First-principles data

Task: estimate the r2SCAN+rVV10 result for the point defect Co_Ni⁰ (site 1 of 2) in GaNi₂Co₅ [Amm2, no. 38] (32-atom cell, from the pure elements) (remark: doubtful: it includes the strain energy of another functional's geometry).
Answer: formation enthalpy 0.18 eV

Q: What does HSE06 give for the Zn₅Ag₂Ni(100) surface [I4/mmm, no. 139] (6.0 Å film) (remark: doubtful: it includes the strain energy of another functional's geometry)?
A: The specific surface energy is 1.08 J/m².

Q: What does HSE06 give for a film with its surfaces parallel to the (100) planes of Th₂NSbO (about 10 Å thick)?
A: The work function Φ is 2.90 eV.

Q: What does SevenNet-l3i5+D3(BJ) (machine-learned potential) give for the point defect Fᵢ⁰ in ZrP₂O₆F₂ [P3̄, no. 147] (33-atom cell, from the pure elements)?
A: The formation enthalpy is -0.16 eV.

Q: What does r2SCAN give for the CeSrI₄(100) surface [C2/c, no. 15] (4.2 Å film)?
A: The specific surface energy is 0.28 J/m².

Q: What does HISS give for ScPS4 [P-1]?
A: The calculated energy band gap is 3.32 eV.

Q: What does MACE-MPA-0 (machine-learned potential) give for Ag₂Au₃Ba₃ [Cmcm, no. 63]?
A: The formation energy from the elements is -0.57 eV atom⁻¹.

Task: estimate the r2SCAN result for the (10-11) surface of Co2Sb3 [R-3c] (7.9 Å film).
Answer: average DOS within approximately ±0.2 eV of the Fermi level 0.863 states/eV per atom

Q: What does r2SCAN give for ordered Hf₀.₂₅Ti₀.₇₅Zn₂ [P3m1, no. 156]?
A: The average DOS within approximately ±0.4 eV of the Fermi level is 0.435 states/eV per atom, the spin polarisation in the vicinity of the Fermi level is -5.98 % and the largest atomic spin magnetic moment is 1.427 μ_B.

Q: What does TASK give for the AuNiTaTi(110) surface [P4mm, no. 99] (9.0 Å film)?
A: The average DOS within approximately ±0.2 eV of the Fermi level is 0.724 states/eV per atom.

Q: What does SevenNet-l3i5 (machine-learned potential) give for Ba2LuScAu2Te6 [C2/m]?
A: The θD from the mean sound velocity is 131.4 K.

Q: What does HSE06 give for the NiCrP(001) surface [Pnma, no. 62] (6.7 Å film) (remark: not the ground state)?
A: The calculated energy band gap is 0.00 eV.

Q: What does WC give for Ge₄P₇N [R3, no. 146] (remark: doubtful: it includes the strain energy of another functional's geometry)?
A: The E_mix (ref. GeN₂ and GeP₂, both Pa3̄) is 73.92 meV per atom.

Q: What does r2SCAN give for a (100) film of SrIr2Si2 (about 8 Å thick (on the ordered crystal's own axes), with Co for the outermost Ir)?
A: The work function Φ is 3.67 eV.

Task: estimate the PBEsol+D3 result for the Rb₃BAs₂(110) surface [C2/c, no. 15] (13.0 Å film).
Answer: conduction band minimum below the vacuum level 1.07 eV

Q: What does r2SCAN+rVV10 give for the point defect Nb_Ni⁰ in NiCo₄Nb [F4̄3m, no. 216] (24-atom cell)?
A: The average DOS within approximately ±0.4 eV of the Fermi level is 0.966 states/eV per atom, the spin polarisation in the vicinity of the Fermi level is -31.99 % and the largest atomic spin magnetic moment is 1.746 μ_B.

Q: What does PBEsol+D3(BJ) give for the Hg₂CdS₂Se(010) surface [Cmc2₁, no. 36] (7.3 Å film)?
A: The calculated Eg^dir is 1.206 eV.

Task: estimate the PET-OMat-S (machine-learned potential) result for a neutral Mg-on-Zn antisite in MgZnS2 [I-42d] (32-atom cell, from the pure elements).
Answer: formation enthalpy -1.18 eV

Task: estimate the r2SCAN result for Mg2Ge2Se2STe3 [Cm].
Answer: atomic volume 26.3 Å³/atom

Q: What does vdW-DF2 give for the PbCa₂(100) surface [Pnma, no. 62] (14.7 Å film)?
A: The conduction band minimum below the vacuum level is 2.93 eV.

Q: What does optPBE-vdW give for the ordered CoIn₀.₂Al₀.₈(101) surface [P4/mmm, no. 123] (11.1 Å film)?
A: The work function Φ is 4.16 eV.

Q: What does r2SCAN+rVV10 give for the point defect Ni_Fe in Fe₃Te₈ [R3̄, no. 148] (1 in 9)?
A: The average DOS within approximately ±0.4 eV of the Fermi level is 0.421 states/eV per atom, the net spin magnetisation per cell is 11.99 μ_B and the largest atomic spin magnetic moment is 1.910 μ_B.

Q: What does HSE06 give for the point defect La_V in scheelite VLuO₄ (12.5% La) (remark: doubtful: the cell's symmetry or starting geometry may have kept it from a lower structure)?
A: The calculated maximum bandgap in the neighbourhood of the Fermi energy is 2.653 eV, the calculated HOMO-LUMO gap is 0.337 eV and the largest atomic spin magnetic moment is 0.346 μ_B.
Experiment gives undoped VLuO4 (I41/amd) a band gap of 3.8 eV (single crystal).

Task: estimate the HSE06 result for Cs2MoO2S2 [C2/c].
Answer: atomic volume 30.4 Å³/atom

Q: What does HSE06 give for the point defect As_S in gamma-Ag₃SI (1 in 7)?
A: The calculated maximum bandgap in the neighbourhood of the Fermi energy is 0.959 eV and the calculated HOMO-LUMO gap is 0.000 eV.
Experiment gives undoped Ag3SI (β, Pm-3m) an optical gap of 1.11 eV (298 K, annealed, photoacoustic spectroscopy).

Task: estimate the SG4 result for the ZnIrZr₂(001) surface [P2₁/m, no. 11] (12.2 Å film) (remark: doubtful: it includes the strain energy of another functional's geometry).
Answer: specific surface energy 2.26 J/m²

Q: What does SevenNet-l3i5 (machine-learned potential) give for the point defect Va_N⁰ (next to 4 Mo and 2 Ti) in Mo₂Ti₂N₃ [I4/mmm, no. 139] (35-atom cell, from the pure elements)?
A: The formation enthalpy is 1.41 eV.

Task: estimate the r2SCAN result for a film with its surfaces parallel to the (112̄0) planes of Pd₂YSb (about 11 Å thick (on the ordered crystal's own axes), with Au for the outermost Pd).
Answer: work function Φ 4.46 eV

Task: estimate the HSE06 result for Pb substituting for Sb in AgSbTe2 [I41/amd] (1 in 8) (remark: doubtful).
Answer: energy of substitution -0.46 eV

Task: estimate the PBEsol result for Sn₂ZnPt₉ [P4/mmm, no. 123].
Answer: average DOS within approximately ±0.4 eV of the Fermi level 0.533 states/eV per atom

Task: estimate the r2SCAN result for Pb substituting for Al (next to 11 Al, 2 Cu, 1 Ir and 1 Ru) in RuIrCu2Al8 [C222] (1 in 24).
Answer: average DOS within approximately ±0.4 eV of the Fermi level 0.361 states/eV per atom

Task: estimate the OFR2 result for the point defect In_Sn in SnAu₂Mg₄ [R3̄m, no. 166] (1 in 4) (remark: doubtful: it includes the strain energy of another functional's geometry).
Answer: energy of substitution -0.05 eV